Calculated properties

Calculations on rhombohedral HgIn2Ga2As4S in R3m, #160 with r²SCAN+rVV10 yield a shear modulus of 30 GPa and a Young's modulus (Y) of 78 GPa. With Boltzmann equation in the hybrid HSE06, we obtain for Mg2VO3 in P-3m1 a relative weight of the Wigner coherence term in κ_lat at 300 K (BTE with the HSE06 hybrid functional) of 0.82 % and a mode-averaged phonon linewidth normalized by frequency at 300 K with the HSE06 hybrid functional of 0.6 %. With HSE, we obtain for orthorhombic silicon monoselenide (SiSe) in Cmc21, #36 a computed Eg of 0.95 eV. With r²SCAN, we obtain for tetragonal Cu2ZnO4 in I41/amd, #141 a shear modulus of 40 GPa and a Young's modulus (Y) of 105 GPa. With HSE, we obtain for orthorhombic CaW2O6 in Imma, #74 (no spin) a D_calc of 7.22 g/cm3. With r²SCAN+rVV10, we obtain for the orthorhombic Zr3O3N2 (110) surface in Cmcm, #63 an ionization potential (IP) of 5.07 eV. With r²SCAN, we obtain for orthorhombic Co6Ge2B in Amm2, #38 a computed Eg of 0.00 eV. Calculations on monoclinic Ta2VC3 in C2/m, #12 with r²SCAN yield a V/N of 10.5 Å³ per atom. Calculations on tetragonal Rh3ZnAl2 in P4/mmm, #123 with r²SCAN yield an E_form of -0.98 eV/atom. With r²SCAN, we obtain for hexagonal Nb5CuSn3 in P63/mcm, #193 a shear modulus of 91 GPa and a Young's modulus (Y) of 231 GPa. With Boltzmann equation in r²SCAN+rVV10, we obtain for BeSnSb2 in I-42d an off-diagonal fraction κOD/κL at 300 K (BTE, r2SCAN) of 0.43 %, a max/min LTC anisotropy at 300 K (DFT-r2SCAN + BTE) of 1.15, a lowest directional κL at 300 K (r2SCAN, phonon BTE) of 18.27 W/mK, a mean relative phonon linewidth at 300 K (BTE, r2SCAN) of 0.45 % and a mean κ_lat at T = 300 K obtained by solving the phonon Boltzmann equation with r2SCAN force constants of 20.07 W/mK. Calculations on chalcopyrite ZnSiP2 in I-42d with r²SCAN yield a D_calc of 3.41 g/cm3, an energy relative to the most stable decomposition products of -156 meV/atom and a cohesive energy of 3.63 eV/atom. As measured, ZnSiP2 (I-42d) has a density of 3.35 g/cm³ (298 K, pycnometry). Calculations on tetragonal AgIn2Se4 in I-4, #82 with r²SCAN+rVV10 yield an ωp,a of 2.39 eV, a plasma frequency along the b axis of 2.39 eV, a plasma frequency ωp along c of 2.54 eV and a largest principal plasma frequency of 2.54 eV. Calculations on chalcopyrite silver aluminum telluride with r²SCAN yield a κ_lat along the a axis at 300 K from the phonon Boltzmann equation in r2SCAN of 1.64 W/mK, a lattice thermal cond. κ_latt ∥ b (T = 300 K, r2SCAN, Boltzmann eq.) of 1.64 W/mK, a r2SCAN BTE lattice thermal conductivity along c at 300 K of 1.56 W/mK, a phonon mean-free-path at a normalised accumulated thermal conductivity of 0.5 at 300 K (Peierls–Boltzmann equation, r²SCAN) of 68.0 nm, a lattice contribution to the thermal conductivity at 300 K (directional average, single isotope per element, r2SCAN + BTE) of 1.62 W/mK and a relative weight of four-phonon processes in the scattering of heat-conducting phonons at 300 K (r2SCAN Boltzmann transport) of 24.8 %. With r²SCAN, we obtain for the orthorhombic BaSrAuSi3 (010) surface in Fmmm, #69 a surface energy per unit area of 1.01 J/m^2. Calculations on KScW2O8 in P-3m1 with r²SCAN+rVV10 yield a shear modulus of 21 GPa and a Young's modulus (Y) of 53 GPa. With r²SCAN, we obtain for trigonal lanthanum borogermanate (LaGeBO5) in P31, #144 a lattice thermal conductivity along the most conductive direction at 300 K (BTE, r2SCAN) of 4.83 W/mK. Calculations on rhombohedral CaVO2 in R-3m, #166 (temperature: 300) with Boltzmann equation in PET-OMat, on a structure that the potential relaxed and DFT didn't (remark: without scattering by spins) yield a Tr(κL)/3 at 300 K (BTE, ML interatomic potential) of 21.41 W/mK, a largest principal value of the lattice thermal conductivity tensor at 300 K (machine learning interatomic potential, phonon BTE) of 23.18 W/mK, a κL along the lowest-κ direction at 300 K (MLIP, BTE) of 17.86 W/mK, an anisotropy factor κ_lat(max)/κ_lat(min) at T = 300 K from the BTE with MLIP force constants of 1.30, an average isotopically pure lattice thermal conductivity at 300 K (BTE, machine-learning potential) of 21.88 W/mK and a BTE-calculated a-axis lattice thermal conductivity κL at T = 300 K using a machine learning potential (MLP) of 23.18 W/mK. Calculations on orthorhombic CaBiTaO5 in Pbca, #61 with r²SCAN yield a D_calc of 7.38 g/cm3, an energy relative to the most stable decomposition products of 30 meV/atom and a cohesive energy of 5.99 eV/atom. With a photodiode's simulation (drift-diffusion, with HSE06's gap and AMSET on r²SCAN's bands), we obtain for orthorhombic BaYCuSe3 in Cmcm, #63 a photodiode cut-off frequency of 1.38 GHz, a bandwidth-efficiency product of 1.38 GHz, a saturation photocurrent per unit area of 114.8 A/cm² and a quantum efficiency at a wavelength of 248 nm of 100 %. Calculations on the tetragonal In4Te (121) surface in I4/m, #87 with r²SCAN+rVV10 (remark: perhaps lowered by a distortion) yield a surface energy per unit area of 0.39 J/m^2. Calculations on orthorhombic Zr3WN6 in Cmc21, #36 with G0W0 with spin-orbit coupling yield a computed Eg of 2.55 eV. With full matrix elements in PBEsol, on HSE06's bands, we obtain for monoclinic LiTlCdSe3 in Cm, #8 a full-matrix-element electron mobility of 530 cm² V⁻¹ s⁻¹. With r²SCAN+DMFT at 600 K with a fixed double counting, we obtain for hexagonal MnRu3 in P63/mmc, #194 a resistivity change with the assumed scattering rate scaled by 0.1 of 72 %.